{"formula": "clean C54-TiSi2(001)", "case": "surface Ti atom (bonded to 8 Si, and to Cl and Mo of the adsorbate; level with the adsorbate-free surface's top heavy atom; one of 2 alike) beside reacted MoCl5 (split into Cl3Mo (on Si and Ti) and 2 × Cl (on Ti)), at a coverage of 0.64/nm²", "xc": "r2SCAN ΔSCF on r2SCAN+rVV10 geometries", "remark": "its lab check passed, but had no case like this; the thin slab distorts; the surface is metastable, as it has a lower form; may be in another magnetic state; its calibration, in a metal, may not carry over; other products may be lower; may include a change of magnetic state", "Ti 2p3/2 binding energy (referenced to the Fermi level, calibrated to one measured line) [eV]": 453.58}